Formula  Space group  Case  Method  Result
LaZnSi  P63/mmc  -  DFT-LDA  average DOS within approximately ±0.4 eV of the Fermi level 0.593 states/eV per atom
Y2Pd2In  P4/mbm  (100) facet, film thickness 7.7 Å  r²SCAN  average nearest-neighbor distance 2.861 Å; distance between the top and bottom atomic planes of the slab 6.088 Å; minimum interatomic distance 2.798 Å